Compound, Theory, "C–H distance in the transition state, breaking bond [Å]", "ν_imag of the transition state (magnitude, slab frozen) [cm⁻¹]", Total net Bader charge of the adsorbed species in the TS geometry [e], Zero-point vibrational energy correction to the forward reaction barrier [eV]
Ru(0001): cyclo[C(CH2CH3)CH2CH2CH2CH]* → cyclo[C(CH2CH3)CH2CH2CHCH]* + H*, rev-vdW-DF2, 1.49, 847, -0.33, -0.15
the reaction CH3CH(CH2)OH* → CH3C(CH2)OH* + H* on Rh(111), rev-vdW-DF2, 1.44, 620, -0.05, -0.23
the reaction CH2CH2CCCHCHC* → CHCH2CCCHCHC* + H* on Ir(211), rev-vdW-DF2, 1.56, 813, -0.80, -0.15
surface reaction CHOH_ads → COH_ads + H_ads on single-crystal Mo(111), rev-vdW-DF2, 1.39, 658, -1.08, -0.15